Computed values

With DFT-r2SCAN, we obtain for V_O + Cl near the Al2O3/In0.5Ga0.5As(001) interface with cation termination (0.1 Å into In0.5Ga0.5As from interface 1 (cation-terminated top (001) face of In0.5Ga0.5As, in contact with Al2O3)) (remark: one site in one model; shallow levels aren't counted; includes a wider rearrangement of the stack) a stable charge across the gap of In0.5Ga0.5As of 1 e.